Computed values

With r²SCAN, we obtain for In impurity at the Σ9 (114)[1-10] symmetric tilt grain boundary in face-centered cubic Cu (solute on the Cu site 3.2 Å away from the interface plane, boundary area of 1.08 nm² per solute atom) (remark: this method missed its lab check) a solute binding energy relative to a substitutional site in bulk Cu, negative if bound of 0.01 eV.
Calculations on molybdenum at the coincidence interface of copper (111) with silicon-terminated 3C-SiC(111) (A = 0.72 nm² per solute, coincidence lattice of 13:9 surface meshes, azimuthal rotation 13.9°, SiC strained by -1.4% and -1.4%) with RPBE (remark: not checked against measurements; an idealized interface, with no sites tried inside the SiC) yield a segregation energy at the most stable site, relative to a substitutional site in bulk Cu (negative = favorable segregation) of -1.18 eV.
With r²SCAN, we obtain for interfacial Ar in the Cu(111)/Si₃N₄(0001) coincidence interface (beta polymorph of Si₃N₄) (solute at an Cu site, 0.7 Å from the interface plane, 0.50 nm² of interface per solute atom, matching 9:1 surface unit cells, rotated 0°, Si₃N₄ at -0.3% and -0.3% strain) (remark: not checked against measurements; an idealized interface, with no sites tried inside the Si3N4) a solute binding energy relative to a substitutional site in bulk Cu, negative if bound of -1.77 eV.
With r²SCAN, we obtain for Nb at the Cu(111)/TiN(111) coincidence interface with Ti-terminated TiN (A = 0.66 nm² per solute, coincidence lattice of 4:3 surface meshes, azimuthal rotation 30°, TiN strained by -2.4% and -2.4%) (remark: not checked against measurements; an idealized interface, with no sites tried inside the TiN) a segregation energy at the most stable site, relative to a substitutional site in bulk Cu (negative = favorable segregation) of -0.63 eV.
Calculations on In segregated to the coincidence interface between Cu(111) and Al-terminated wurtzite AlN(0001) (solute at an Cu site, 1.3 Å from the interface plane, 0.72 nm² of interface per solute atom, matching 13:9 surface unit cells, rotated 13.9°, AlN at -2.2% and -2.2% strain) with r²SCAN (remark: not checked against measurements; an idealized interface, with no sites tried inside the AlN) yield a solute binding energy relative to a substitutional site in bulk Cu, negative if bound of -0.13 eV.
With r²SCAN, we obtain for Sc at the Cu(111)/bcc Ta(110) coincidence interface (on the most compressed Cu site, 1 solute/0.78 nm², 14:10 surface cells, twisted by 10.2°, Ta strained by 3.1% and -2.7% in plane) (remark: not checked against measurements; an idealized interface, with no sites tried inside the Ta) a solute binding energy relative to a substitutional site in bulk Cu, negative if bound of 0.11 eV.
With GGA-PBEsol, we obtain for Pd at the coincidence interface of Cu(111) with Ta-terminated rock-salt TaN(111) (one solute atom per 0.72 nm², matched at 13:9 surface cells, rotated by 13.9°, TaN strained by -2.3% and -2.3%) (remark: not checked against measurements; an idealized interface, with no sites tried inside the TaN; the partner has distorted) a segregation energy at the most stable site, relative to a substitutional site in bulk Cu (negative = favorable segregation) of -0.12 eV.
With RPBE, we obtain for Pd at the Cu(111)/Ti(0001) coincidence interface (Γ = 1/0.66 atoms/nm², 4:3 interface supercell, twisted by 30°, Ti lattice strained -0.6% and -0.6%) (remark: not checked against measurements; an idealized interface, with no sites tried inside the Ti) a segregation energy at the most stable site, relative to a substitutional site in bulk Cu (negative = favorable segregation) of -0.35 eV.
Calculations on Mg at the coincidence interface of Cu(111) with two sheets of 2H-MoS2 (solute on the most compressed Cu site, one per 1.04 nm², 19:12 cell match, 6.6° rotation, MoS₂ strain -0.2% and -0.2%) with r2SCAN+rVV10 (remark: not checked against measurements; an idealized interface, with no sites tried inside the MoS2) yield a solute binding energy relative to a substitutional site in bulk Cu, negative if bound of 0.05 eV.
With r²SCAN, we obtain for Sc segregant at the Al-terminated Cu(111)/α-Al₂O₃(0001) coincidence interface (substitution at the most open Cu site, coverage one solute per 0.72 nm², 13 and 4 surface cells matched, relative rotation 13.9°, Al₂O₃ strained -4.2% and -4.2%) (remark: not checked against measurements; an idealized interface, with no sites tried inside the Al2O3; the cell's two interfaces act on each other across the thin layer; the solute relaxes over 1 Å off that site) a solute binding energy relative to a substitutional site in bulk Cu, negative if bound of -2.35 eV.